compound; symmetry; system; method; remark; highest optical phonon frequency at Γ [cm⁻¹]
La6LuScO2; Fm-3m; +0.5% biaxial strain in the (001) plane; MACE-MPA-0 (machine-learned potential); without LO-TO splitting; 277
F6NO2Ru; No. 65; 3 GPa; r²SCAN+D3(BJ); without LO-TO splitting; 2458
CrZrWN3; P3m1; -; r2SCAN meta-GGA; without LO-TO splitting; 655
Sn5C2Ge3; Cm; -; DFT (PBEsol); without LO-TO splitting; 557